DFT results

With PBEsol, we obtain for Hg2SSe (Pmc21) (on the lattice of Cd2SSe) an average nearest-neighbour interatomic distance of 2.555 Å and a mean Hg-site bond distance (CN = 4) of 2.582 Å. Calculations on Cs4H4Se3SO16 (P1) (applied [100]–[010] shear of +4.5%) with PBEsol yield an average nearest-neighbour interatomic distance of 1.619 Å, a minimum first-shell distance around S of 1.449 Å and a largest S–ligand distance in the first coordination shell of 1.580 Å. With PBEsol, we obtain for BaMg2P2 (P-3m1) (in the unit cell of BaCd2P2) an average nearest-neighbour interatomic distance of 2.748 Å and a mean Mg-site bond distance (CN = 4) of 2.635 Å. With PBE+D3(BJ), we obtain for ScB2N3 (P-6m2) (in the unit cell of AlB2N3) an average nearest-neighbour interatomic distance of 1.673 Å and a mean Sc-site bond distance (CN = 3) of 1.898 Å.